{"formula": "Sc29Ta8Ag38Al5", "sg": "I-42m", "xc": "r2SCAN meta-GGA", "remark": "the magnetic order is undecided", "net magnetic moment μ [μB per atom]": 0.01}
{"formula": "Rb3TlAt4", "sg": "R-3m", "xc": "r2SCAN+rVV10", "cell volume per atom [Å³/atom]": 50.0}
{"formula": "Cu₂S₃SeSiZn", "sg": "Cm, monoclinic", "case": "(001) facet", "xc": "r2SCAN meta-GGA", "remark": "may be polar", "surface energy σ [J/m2]": 1.17}
{"formula": "HgNb₂O₆", "sg": "Pbcn, orthorhombic", "xc": "r2SCAN+rVV10", "cell volume per atom [Å³/atom]": 12.6}